Calculated properties

In2Se5 (P1, No. 1), Bi(Se) (site 4 of 5), 1/20 substitution | rVV10 | substitution energy E_sub 0.57 eV
Hf2Ge (I4/mcm, No. 140), Ca(Hf), 1/16 substitution | DFT (PBEsol) | substitution energy E_sub 1.97 eV